Relaxed structures from a DFT study of an N dangling bond (backed by three Ga) near the interface of Al2SiO5 on GaN(0001)

They can include metastable forms and reference structures, such as a clean host or a free molecule. Learned potentials proposed many of the starting structures, and made any amorphous part.

A reaction's end (Al30Ga75H4N75O76Si15), relaxed in r2SCAN:
275
Lattice="11.4785 0 0 -0.4415 11.47 0 0.5053 -0.5656 23.5528" pbc="T T T"
N 3.588 0.924 0.029
N 7.239 8.607 0.041
N 0.996 10.136 0.037
N 0.469 1.664 0.059
N 2.697 3.964 0.085
N 8.076 5.553 0.075
N 10.284 7.847 0.061
N 9.383 10.873 0.075
Ga 8.46 0.725 0.497
Ga 5.385 1.495 0.496
Ga 7.572 3.734 0.548
Ga 3.639 7.535 0.537
Ga 10.687 3.004 0.648
Ga 4.509 4.517 0.581
Ga 1.419 5.296 0.63
Ga 9.877 6.005 0.61
Ga 6.697 6.827 0.622
Ga 5.849 9.833 0.561
Ga 2.82 10.555 0.59
Ga 2.245 2.193 0.689
Ga 0.587 8.331 0.655
Ga 8.938 9.081 0.721
Ga -0.329 11.379 0.717
N 8.473 0.688 2.479
N 5.398 1.445 2.477
N 7.6 3.74 2.515
N 3.618 7.561 2.533
N 5.849 9.88 2.527
N 2.294 2.192 2.613
N 10.692 2.979 2.593
N 4.512 4.498 2.551
N 1.429 5.294 2.581
N 9.828 6.039 2.568
N 6.725 6.81 2.58
N 0.564 8.332 2.588
N 8.949 9.099 2.637
N 2.759 10.617 2.553
N -0.343 11.377 2.634
Ga 6.717 0.187 3.168
Ga 3.647 0.924 3.195
Ga 0.53 1.7 3.25
Ga 8.912 2.467 3.173
Ga 5.835 3.228 3.162
Ga 2.752 3.997 3.194
Ga 11.145 4.767 3.214
Ga 8.048 5.526 3.18
Ga 4.948 6.288 3.171
Ga 1.887 7.061 3.232
Ga 10.276 7.815 3.23
Ga 7.158 8.593 3.204
Ga 4.082 9.339 3.176
Ga 1.006 10.114 3.236
Ga 9.352 10.897 3.224
N 6.723 0.182 5.13
N 8.926 2.463 5.131
N 5.836 3.23 5.122
N 8.05 5.524 5.139
N 4.949 6.29 5.131
N 4.074 9.35 5.141
N 3.633 0.93 5.154
N 0.54 1.694 5.196
N 2.745 3.988 5.154
N 11.146 4.759 5.16
N 1.871 7.062 5.179
N 10.271 7.829 5.178
N 7.16 8.593 5.157
N 0.991 10.12 5.184
N 9.367 10.89 5.17
Ga 11.576 -0.091 5.83
Ga 8.485 0.689 5.793
Ga 5.394 1.455 5.777
Ga 2.314 2.208 5.811
Ga 10.689 2.977 5.787
Ga 7.6 3.737 5.765
Ga 4.513 4.51 5.77
Ga 1.434 5.271 5.795
Ga 9.82 6.036 5.777
Ga 6.711 6.799 5.766
Ga 3.646 7.567 5.795
Ga 0.559 8.341 5.827
Ga 8.927 9.099 5.795
Ga 5.832 9.866 5.787
Ga 2.758 10.618 5.819
N 8.499 0.687 7.743
N 5.383 1.461 7.725
N 10.698 2.976 7.738
N 7.602 3.732 7.72
N 4.504 4.511 7.724
N 1.437 5.274 7.743
N 9.833 6.038 7.72
N 6.705 6.797 7.718
N 3.646 7.563 7.742
N 8.932 9.093 7.749
N 5.827 9.868 7.742
N 11.568 -0.097 7.796
N 2.307 2.203 7.781
N 0.57 8.357 7.782
N 2.749 10.614 7.785
Ga 6.717 0.196 8.343
Ga 8.053 5.534 8.308
Ga 3.642 0.921 8.41
Ga 0.524 1.696 8.394
Ga 8.937 2.473 8.374
Ga 5.822 3.248 8.361
Ga 2.754 4.004 8.392
Ga 11.153 4.759 8.359
Ga 4.945 6.28 8.4
Ga 1.891 7.057 8.391
Ga 10.275 7.823 8.365
Ga 7.155 8.58 8.361
Ga 4.072 9.327 8.426
Ga 9.35 10.866 8.426
Ga 0.992 10.136 8.473
N 8.074 5.548 10.235
N 6.711 0.226 10.267
N 8.948 2.49 10.335
N 5.814 3.265 10.309
N 11.168 4.754 10.311
N 1.898 7.053 10.326
N 10.308 7.812 10.303
N 7.144 8.568 10.302
N 3.639 0.913 10.382
N 0.502 1.691 10.36
N 2.742 4.004 10.363
N 4.938 6.259 10.36
N 4.071 9.298 10.38
N 9.309 10.855 10.408
N 0.98 10.169 10.491
Ga 5.404 1.465 10.937
Ga 2.288 2.204 10.886
Ga 7.597 3.794 10.851
Ga 9.831 6.039 10.855
Ga 6.717 6.778 10.89
Ga 0.583 8.32 10.948
Ga 5.845 9.883 10.896
Ga 8.439 0.713 10.963
Ga 10.698 3.005 10.979
Ga 4.501 4.507 11.046
Ga 1.434 5.299 10.962
Ga 8.909 9.016 11.009
Ga 11.487 -0.066 11.051
Ga 3.641 7.523 11.116
Ga 2.817 10.589 11.118
H 9.017 8.65 12.488
O 6.011 10.351 12.605
O 2.233 2.092 12.749
O 7.57 3.833 12.7
O 9.791 5.677 12.703
O 6.836 6.408 12.677
O 8.347 1.087 12.833
O 5.454 1.817 12.797
O 0.961 8.18 12.759
O 11.087 0.373 12.906
O 11.099 3.158 12.886
O 4.16 4.164 12.917
O 1.186 5.454 12.865
O 3.571 7.078 12.896
O 3.307 10.432 12.885
Al 7.11 2.263 13.409
Al 0.615 1.779 13.516
Al 11.139 4.834 13.49
Al 8.188 5.432 13.505
Al 3.865 2.241 13.603
Al 2.152 6.66 13.793
Al 9.504 0.185 13.885
O 8.137 10.096 14.013
Si 6.45 10.084 14.095
Si 0.551 8.825 14.187
Al 6.349 7.048 14.282
Si 4.278 4.767 14.45
O 1.331 10.212 14.441
Si 2.872 10.796 14.379
O 10.492 8.89 14.478
O 3.462 0.894 14.645
O 8.125 7.039 14.617
O 5.938 8.655 14.625
O 5.561 5.601 14.849
Al 8.833 8.637 14.85
O 8.751 4.481 14.879
O 7.108 2.408 15.079
O 4.087 3.253 15.137
O 2.95 5.517 15.102
O 1.156 7.546 15.086
O 6.473 -0.273 15.156
O 0.787 1.732 15.19
O 11.193 5.249 15.267
O 9.726 0.757 15.466
O 3.552 10.278 15.843
Si 9.76 4.759 16.031
Al 0.096 6.76 16.437
O 8.625 9.237 16.422
Al 5.612 -0.368 16.648
Al 1.063 0.83 16.574
Si 6.672 2.446 16.575
O 5.305 1.528 16.84
Al 3.628 2.407 16.75
O 10.104 3.371 16.855
O 0.758 10.583 16.877
Al 9.492 1.376 17.01
O 1.771 3.519 16.969
Al 2.779 5.053 16.968
O 9.694 6.117 16.958
O 6.609 3.899 17.22
O 2.688 0.985 17.302
O 1.461 6.188 17.422
O 11.154 8.155 17.405
Al 2.655 10.643 17.392
O 7.773 1.61 17.523
Al 11.714 3.249 17.703
O 4.008 3.894 17.749
O 3.89 6.619 17.691
O 6.709 6.791 17.729
Si 8.143 9.708 17.834
O 6.53 10.138 17.755
O 11.309 1.396 17.883
Si 0.387 9.43 17.974
O 9.364 -0.273 18.234
Al 8.43 6.742 18.228
O 2.023 9.063 18.196
O 4.21 10.814 18.214
Si 5.32 6.906 18.521
Al 2.411 7.332 18.45
Al 5.562 4.087 18.595
O 8.439 8.451 18.827
O 11.313 4.109 19.161
Al 5.441 10.071 19.216
O 11.24 10.201 19.213
Al 10.747 0.156 19.254
O 8.82 5.313 19.272
O 4.965 8.311 19.276
Al 7.539 1.727 19.381
O 9.162 2.544 19.439
O 5.383 5.591 19.549
O 6.199 2.818 19.635
Si 9.755 4.091 19.66
O 7.09 0.078 19.96
O 2.066 6.96 20.052
O 10.681 0.902 20.906
O 5.35 10.025 21.082
O 1.746 -0.372 21.299
O 7.665 1.971 21.34
O 1.416 2.565 21.304
O 10.117 3.812 21.289
O 2.329 4.724 21.306
O 9.388 7.301 21.296
O 6.356 7.496 21.342
O 8.043 9.857 21.341
O 4.61 2.608 21.413
O 0.233 8.646 21.449
O 2.929 9.043 21.358
Al 9.435 2.14 21.541
Si 6.241 2.932 21.512
O 6.699 4.475 21.497
Al 5.672 5.873 21.503
O 0.278 6.02 21.467
Si 2.424 6.352 21.495
O 4.055 6.679 21.5
Al 4.61 8.437 21.525
Si 6.756 10.803 21.477
Al 0.46 4.23 21.567
Al 7.932 8.139 21.691
Al 0.831 0.989 21.757
Al 3.05 3.202 21.791
Si 1.52 9.591 21.814
Si 10.874 7.314 21.856
H 4.044 0.36 22.561
H 8.544 5.001 22.608
H 9.893 10.23 22.609
N 7.179 -0.341 23.252
N 9.467 1.933 23.433
N 6.316 2.691 23.417
N 2.316 6.522 23.368
N 11.693 4.168 23.511
N 5.476 5.716 23.527
N 4.631 8.738 23.492

A reaction's end (Al30Ga75H4N75O76Si15), relaxed in r2SCAN:
275
Lattice="11.4785 0 0 -0.4415 11.47 0 0.5053 -0.5656 23.5528" pbc="T T T"
N 0.499 1.64 0.017
N 2.714 3.934 0.047
N 10.264 7.83 0.042
N 0.982 10.119 0.025
N 8.081 5.546 0.067
N 7.218 8.626 0.051
N 9.371 10.861 0.075
Ga 5.321 1.439 0.435
Ga 7.595 3.723 0.505
Ga 4.502 4.504 0.545
Ga 8.44 0.69 0.558
Ga 2.323 2.106 0.618
Ga 1.407 5.266 0.594
Ga 9.887 5.988 0.588
Ga 6.707 6.833 0.617
Ga 3.637 7.519 0.565
Ga 0.564 8.328 0.641
Ga 5.829 9.858 0.562
Ga 2.818 10.609 0.56
Ga 10.74 2.978 0.653
Ga 8.932 9.069 0.716
Ga -0.331 11.371 0.699
N 8.476 0.67 2.514
N 5.412 1.454 2.455
N 7.592 3.729 2.474
N 4.527 4.478 2.506
N 1.432 5.281 2.549
N 3.619 7.538 2.538
N 5.842 9.877 2.534
N 2.296 2.184 2.581
N 10.705 2.967 2.591
N 9.834 6.024 2.554
N 6.726 6.805 2.57
N 0.559 8.318 2.577
N 8.948 9.089 2.635
N 2.754 10.602 2.552
N -0.343 11.37 2.621
Ga 6.707 0.186 3.17
Ga 3.651 0.919 3.157
Ga 0.549 1.689 3.237
Ga 8.917 2.462 3.159
Ga 5.84 3.212 3.154
Ga 2.754 3.976 3.161
Ga 11.151 4.756 3.206
Ga 8.05 5.515 3.16
Ga 4.955 6.27 3.161
Ga 1.879 7.046 3.22
Ga 10.274 7.803 3.223
Ga 7.153 8.593 3.2
Ga 4.075 9.334 3.169
Ga 1.008 10.105 3.224
Ga 9.362 10.884 3.231
N 6.721 0.181 5.134
N 3.637 0.929 5.137
N 8.927 2.466 5.122
N 5.839 3.231 5.114
N 2.752 3.988 5.131
N 8.052 5.519 5.124
N 4.952 6.281 5.119
N 4.074 9.343 5.139
N 0.544 1.691 5.189
N 11.15 4.756 5.154
N 1.871 7.056 5.169
N 10.27 7.823 5.173
N 7.16 8.59 5.155
N 0.988 10.116 5.178
N 9.37 10.887 5.175
Ga 11.579 -0.092 5.827
Ga 8.485 0.691 5.787
Ga 5.392 1.454 5.771
Ga 2.319 2.207 5.795
Ga 10.692 2.974 5.78
Ga 7.602 3.736 5.763
Ga 4.514 4.505 5.766
Ga 1.44 5.265 5.787
Ga 9.821 6.032 5.771
Ga 6.713 6.795 5.759
Ga 3.647 7.561 5.786
Ga 0.559 8.338 5.821
Ga 8.928 9.096 5.793
Ga 5.831 9.864 5.784
Ga 2.758 10.619 5.803
N 8.497 0.695 7.742
N 5.384 1.467 7.724
N 10.697 2.981 7.738
N 7.603 3.738 7.722
N 4.507 4.515 7.723
N 1.44 5.276 7.739
N 9.831 6.041 7.72
N 6.707 6.798 7.714
N 3.651 7.561 7.737
N 8.933 9.1 7.748
N 5.831 9.873 7.742
N 11.568 -0.091 7.795
N 2.308 2.21 7.774
N 0.57 8.358 7.779
N 2.749 10.618 7.776
Ga 6.718 0.201 8.346
Ga 8.052 5.539 8.314
Ga 3.641 0.927 8.4
Ga 0.526 1.702 8.392
Ga 8.937 2.478 8.378
Ga 5.824 3.252 8.363
Ga 2.758 4.008 8.392
Ga 11.155 4.765 8.357
Ga 4.951 6.283 8.405
Ga 1.894 7.06 8.386
Ga 10.273 7.83 8.363
Ga 7.159 8.581 8.358
Ga 4.073 9.33 8.414
Ga 9.348 10.876 8.426
Ga 0.991 10.142 8.466
N 8.071 5.559 10.246
N 6.708 0.235 10.277
N 8.947 2.501 10.346
N 5.815 3.274 10.315
N 11.172 4.771 10.316
N 1.901 7.065 10.323
N 10.3 7.828 10.303
N 7.151 8.573 10.297
N 3.636 0.925 10.373
N 0.504 1.705 10.364
N 2.749 4.016 10.369
N 4.948 6.266 10.374
N 4.073 9.306 10.368
N 9.305 10.878 10.408
N 0.975 10.182 10.488
Ga 5.398 1.475 10.939
Ga 2.29 2.214 10.887
Ga 7.598 3.804 10.861
Ga 9.83 6.056 10.854
Ga 6.724 6.795 10.914
Ga 0.578 8.332 10.939
Ga 5.847 9.885 10.887
Ga 8.432 0.726 10.985
Ga 10.7 3.02 10.978
Ga 1.442 5.314 10.963
Ga 8.908 9.039 11.018
Ga 11.479 -0.05 11.058
Ga 4.505 4.515 11.06
Ga 3.644 7.536 11.113
Ga 2.816 10.6 11.095
H 9.031 8.747 12.51
O 6.086 10.282 12.603
O 7.562 3.864 12.713
O 9.796 5.708 12.71
O 6.879 6.476 12.72
O 0.937 8.179 12.748
O 5.442 1.834 12.799
O 2.235 2.122 12.751
O 11.067 0.41 12.919
O 8.32 1.116 12.865
O 11.102 3.192 12.889
O 1.219 5.468 12.878
O 3.589 7.11 12.898
O 3.341 10.458 12.854
O 4.177 4.181 12.954
Al 7.082 2.3 13.434
Al 0.615 1.809 13.512
Al 11.155 4.871 13.476
Al 8.198 5.458 13.517
Al 3.863 2.27 13.622
Al 2.197 6.664 13.811
Al 9.493 0.248 13.93
Si 6.471 10.1 14.117
O 8.162 10.14 14.103
Si 0.562 8.836 14.172
Al 6.387 7.087 14.342
Si 2.869 10.815 14.335
O 1.318 10.249 14.365
Si 4.31 4.775 14.492
O 10.516 8.856 14.529
O 3.458 0.906 14.636
O 8.152 7.103 14.702
O 5.961 8.691 14.707
O 8.76 4.497 14.888
O 5.597 5.617 14.873
Al 8.865 8.703 14.986
O 6.43 -0.224 15.119
O 6.982 2.527 15.1
O 2.992 5.541 15.147
O 1.225 7.585 15.085
O 0.8 1.762 15.186
O 4.084 3.268 15.188
O 11.194 5.323 15.253
O 9.717 0.896 15.489
O 3.52 10.255 15.789
Si 9.771 4.83 16.024
Al 0.163 6.774 16.4
Al 1.002 0.786 16.534
O 8.785 9.457 16.525
Si 6.601 2.404 16.61
Al 5.134 11.058 16.612
Al 3.572 2.392 16.793
O 10.178 3.444 16.834
O 0.724 10.53 16.804
O 5.243 1.484 16.874
Al 9.493 1.68 16.973
O 1.818 3.515 16.995
Al 2.835 5.049 17.034
O 9.657 6.125 16.986
O 2.624 0.946 17.285
Al 2.6 10.604 17.329
O 7.741 1.507 17.426
O 6.585 3.782 17.414
O 1.471 6.162 17.432
O 11.146 8.105 17.392
Al 0.29 3.242 17.745
O 6.692 6.751 17.726
O 6.481 10.062 17.699
O 11.277 1.382 17.843
O 3.875 6.582 17.795
O 4.013 3.823 17.879
Si 0.345 9.406 17.933
Si 8.111 9.724 17.922
O 1.979 9.039 18.185
O 4.14 10.733 18.152
Al 8.409 6.682 18.265
Al 2.361 7.316 18.497
O 9.143 -0.267 18.587
Si 5.339 6.866 18.567
Al 5.551 3.948 18.795
O 8.383 8.394 18.816
O 11.173 10.197 19.134
Al 10.713 0.167 19.248
O 9.189 2.471 19.168
O 11.321 4.03 19.234
Al 5.377 10.042 19.158
Al 7.703 1.414 19.312
O 8.825 5.238 19.282
O 4.995 8.29 19.339
Si 9.714 3.971 19.638
O 5.456 5.556 19.596
O 6.726 -0.014 19.847
O 6.456 2.659 19.877
O 1.972 6.939 20.094
O 10.855 0.857 20.896
O 4.571 3.37 21.139
O 1.818 -0.459 21.216
O 8.128 1.137 21.205
O 1.473 2.545 21.237
O 7.902 9.892 21.235
O 10.017 3.596 21.256
O 2.16 4.788 21.339
O 9.3 7.427 21.287
O 5.172 10.124 21.258
Si 7.321 -0.373 21.449
O 11.42 5.923 21.363
O 6.302 7.534 21.386
O 0.226 8.593 21.434
O 2.915 8.91 21.389
Si 6.155 3.156 21.485
Al 0.365 4.219 21.485
O 6.906 4.569 21.491
Al 5.706 5.865 21.513
Si 2.459 6.384 21.516
O 4.071 6.616 21.469
Al 4.614 8.377 21.588
H 4.453 10.692 21.614
Al 0.994 0.943 21.713
Al 9.619 1.899 21.673
Al 7.859 8.224 21.712
Al 2.982 3.32 21.77
Si 10.784 7.299 21.822
Si 1.514 9.53 21.811
H 8.542 5.002 22.599
H 9.886 10.231 22.608
N 6.334 2.64 23.204
N 7.19 -0.351 23.288
N 2.3 6.519 23.355
N 4.111 0.328 23.477
N 9.491 1.891 23.515
N 11.682 4.137 23.466
N 5.486 5.696 23.508
N 4.613 8.707 23.521

A reaction's end (Al30Ga75H4N75O76Si15), relaxed in HSE06:
275
Lattice="11.4785 0 0 -0.4415 11.47 0 0.5053 -0.5656 23.5528" pbc="T T T"
N 3.585 0.926 0.038
N 0.467 1.665 0.067
N 2.695 3.965 0.098
N 8.073 5.553 0.084
N 10.281 7.848 0.075
N 7.235 8.603 0.056
N 0.993 10.138 0.051
N 9.379 10.872 0.084
Ga 8.457 0.727 0.497
Ga 5.383 1.495 0.498
Ga 7.571 3.732 0.549
Ga 3.635 7.537 0.54
Ga 10.684 3.004 0.65
Ga 4.508 4.516 0.586
Ga 1.419 5.3 0.637
Ga 9.871 6.008 0.621
Ga 6.692 6.824 0.631
Ga 5.847 9.834 0.566
Ga 2.816 10.558 0.598
Ga 2.241 2.193 0.696
Ga 0.585 8.333 0.663
Ga 8.934 9.083 0.729
Ga -0.334 11.381 0.722
N 8.47 0.69 2.481
N 5.396 1.446 2.48
N 7.597 3.74 2.517
N 3.615 7.562 2.537
N 5.846 9.882 2.531
N 2.291 2.193 2.619
N 10.688 2.98 2.595
N 4.51 4.498 2.556
N 1.427 5.296 2.587
N 9.824 6.04 2.576
N 6.721 6.81 2.587
N 0.561 8.334 2.595
N 8.945 9.101 2.644
N 2.757 10.619 2.559
N -0.347 11.379 2.639
Ga 6.714 0.188 3.169
Ga 3.644 0.926 3.198
Ga 8.909 2.468 3.175
Ga 5.833 3.229 3.163
Ga 2.75 3.998 3.197
Ga 11.142 4.767 3.216
Ga 8.044 5.525 3.184
Ga 4.944 6.289 3.173
Ga 1.884 7.063 3.236
Ga 10.273 7.817 3.235
Ga 7.154 8.594 3.207
Ga 4.079 9.341 3.178
Ga 1.003 10.116 3.239
Ga 9.349 10.899 3.226
Ga 0.527 1.702 3.252
N 6.72 0.183 5.131
N 8.923 2.464 5.131
N 5.833 3.231 5.122
N 8.047 5.525 5.142
N 4.946 6.291 5.133
N 4.072 9.352 5.143
N 3.632 0.932 5.156
N 0.538 1.696 5.197
N 2.743 3.99 5.155
N 11.143 4.76 5.161
N 1.869 7.064 5.181
N 10.268 7.83 5.18
N 7.156 8.595 5.159
N 0.988 10.123 5.186
N 9.364 10.892 5.171
Ga 11.573 -0.089 5.829
Ga 8.482 0.691 5.793
Ga 5.392 1.456 5.777
Ga 2.311 2.21 5.809
Ga 10.686 2.978 5.786
Ga 7.597 3.737 5.764
Ga 4.511 4.511 5.77
Ga 1.432 5.272 5.793
Ga 9.817 6.037 5.775
Ga 6.708 6.801 5.766
Ga 3.644 7.569 5.795
Ga 0.556 8.343 5.826
Ga 8.924 9.101 5.794
Ga 5.829 9.868 5.787
Ga 2.756 10.62 5.818
N 8.495 0.689 7.742
N 5.381 1.463 7.725
N 10.695 2.978 7.736
N 7.599 3.734 7.718
N 4.502 4.512 7.723
N 1.435 5.275 7.74
N 9.83 6.039 7.718
N 6.703 6.798 7.717
N 3.644 7.565 7.74
N 8.928 9.096 7.747
N 5.824 9.871 7.741
N 11.566 -0.095 7.793
N 2.304 2.205 7.779
N 0.567 8.359 7.778
N 2.747 10.616 7.783
Ga 6.714 0.197 8.343
Ga 8.05 5.534 8.303
Ga 3.64 0.924 8.406
Ga 0.522 1.698 8.389
Ga 8.934 2.475 8.371
Ga 5.821 3.249 8.359
Ga 2.752 4.006 8.388
Ga 11.151 4.76 8.353
Ga 4.943 6.282 8.396
Ga 1.888 7.059 8.384
Ga 10.272 7.825 8.358
Ga 7.152 8.581 8.357
Ga 4.069 9.329 8.424
Ga 9.347 10.87 8.42
Ga 0.989 10.139 8.468
N 8.072 5.547 10.229
N 6.709 0.228 10.267
N 8.948 2.493 10.331
N 5.813 3.267 10.306
N 11.166 4.756 10.303
N 1.893 7.055 10.317
N 10.306 7.813 10.295
N 7.14 8.569 10.296
N 3.638 0.917 10.377
N 0.503 1.694 10.354
N 2.738 4.006 10.357
N 4.938 6.258 10.355
N 4.068 9.299 10.377
N 9.307 10.861 10.4
N 0.976 10.173 10.482
Ga 7.597 3.795 10.85
Ga 9.829 6.04 10.845
Ga 5.402 1.469 10.935
Ga 2.286 2.206 10.882
Ga 6.717 6.777 10.882
Ga 0.58 8.324 10.938
Ga 5.842 9.885 10.894
Ga 11.484 -0.06 11.041
Ga 8.437 0.718 10.957
Ga 10.7 3.007 10.972
Ga 4.497 4.507 11.039
Ga 1.43 5.302 10.953
Ga 8.908 9.019 10.993
Ga 3.635 7.521 11.104
Ga 2.813 10.594 11.107
H 9.021 8.657 12.479
O 6.005 10.341 12.607
O 2.233 2.092 12.744
O 7.572 3.831 12.698
O 9.793 5.672 12.69
O 6.849 6.408 12.668
O 0.955 8.187 12.748
O 8.342 1.09 12.826
O 5.454 1.825 12.795
O 11.083 0.383 12.894
O 11.106 3.162 12.878
O 4.156 4.162 12.911
O 1.179 5.456 12.854
O 3.558 7.073 12.881
O 3.291 10.457 12.877
Al 7.11 2.267 13.413
Al 0.614 1.781 13.511
Al 11.136 4.835 13.483
Al 8.196 5.432 13.496
Al 3.863 2.243 13.599
Al 2.151 6.651 13.784
Al 9.502 0.192 13.877
O 8.143 10.097 13.998
Si 6.458 10.078 14.09
Si 0.553 8.818 14.178
Al 6.361 7.043 14.271
Si 4.279 4.766 14.44
O 1.338 10.197 14.446
Si 2.868 10.803 14.375
O 10.496 8.884 14.469
O 3.453 0.901 14.645
O 8.133 7.038 14.606
O 5.955 8.648 14.615
O 5.56 5.604 14.828
Al 8.837 8.637 14.837
O 8.766 4.487 14.869
O 7.117 2.405 15.085
O 4.096 3.254 15.13
O 2.954 5.511 15.096
O 1.156 7.535 15.069
O 6.486 -0.289 15.16
O 0.782 1.718 15.183
O 11.197 5.252 15.259
O 9.718 0.76 15.455
O 3.559 10.288 15.832
Si 9.771 4.762 16.024
Al 0.107 6.759 16.429
O 8.616 9.24 16.405
Al 5.62 -0.375 16.643
Al 1.084 0.841 16.573
Si 6.684 2.438 16.581
Al 3.649 2.4 16.738
O 5.32 1.518 16.837
O 10.108 3.375 16.847
O 0.785 10.595 16.882
Al 9.496 1.355 17.005
O 1.768 3.515 16.961
Al 2.779 5.042 16.961
O 9.704 6.115 16.953
O 6.602 3.885 17.231
O 2.707 0.99 17.3
O 1.471 6.187 17.415
O 11.174 8.164 17.384
Al 2.667 10.643 17.382
O 7.787 1.615 17.536
Al 11.71 3.247 17.689
O 4.007 3.883 17.743
O 3.896 6.607 17.698
O 6.715 6.771 17.752
Si 8.153 9.7 17.823
O 6.543 10.135 17.766
O 11.31 1.394 17.872
Si 0.407 9.431 17.965
O 9.379 -0.282 18.223
Al 8.439 6.732 18.227
O 2.036 9.057 18.185
O 4.222 10.8 18.203
Al 2.419 7.325 18.45
Si 5.322 6.892 18.532
Al 5.554 4.078 18.6
O 8.458 8.443 18.806
O 11.319 4.099 19.148
Al 10.758 0.153 19.246
Al 5.447 10.055 19.213
O 11.256 10.202 19.2
O 8.843 5.312 19.271
O 4.971 8.3 19.275
Al 7.54 1.731 19.397
O 9.165 2.546 19.463
O 6.195 2.815 19.648
O 5.372 5.579 19.558
Si 9.773 4.09 19.659
O 7.102 0.081 19.979
O 2.07 6.959 20.053
O 10.69 0.903 20.898
O 5.35 10.018 21.075
O 1.742 -0.374 21.316
O 7.664 1.985 21.348
O 1.42 2.571 21.325
O 10.137 3.818 21.288
O 2.323 4.728 21.325
O 9.391 7.302 21.316
O 4.608 2.624 21.424
O 6.349 7.491 21.358
O 2.923 9.039 21.377
O 8.032 9.84 21.352
Al 9.439 2.148 21.529
Si 6.239 2.938 21.519
O 6.689 4.481 21.508
Al 5.659 5.873 21.517
O 0.297 6.033 21.488
Si 2.409 6.358 21.503
O 4.045 6.681 21.513
Al 4.605 8.436 21.54
O 0.231 8.649 21.467
Si 6.753 10.792 21.481
Al 0.466 4.235 21.596
Al 7.926 8.127 21.712
Al 0.831 0.993 21.764
Al 3.05 3.21 21.806
Si 1.518 9.591 21.83
Si 10.875 7.318 21.873
H 4.037 0.362 22.573
H 8.539 5.001 22.619
H 9.889 10.226 22.62
N 7.177 -0.344 23.253
N 9.467 1.934 23.429
N 6.314 2.691 23.423
N 2.313 6.525 23.379
N 11.69 4.173 23.528
N 5.471 5.716 23.539
N 4.628 8.742 23.503
